Compound  Symmetry  Theory  Result
Cs3Ce3ThTe8  R-3m  r2SCAN+rVV10  saturation magnetization 0.053 T
Fe5Li4O16Sb3  Cm, No. 8  r2SCAN+U  saturation magnetization 0.19 T
Fe2Ge2Yb  I4/mmm, No. 139  r2SCAN  saturation magnetization 0.72 T; degree of spin polarisation at the Fermi energy -8 %
Mg24Y5  I-43m, No. 217  r2SCAN  saturation magnetization 0.008 T; degree of spin polarisation at the Fermi energy 11 %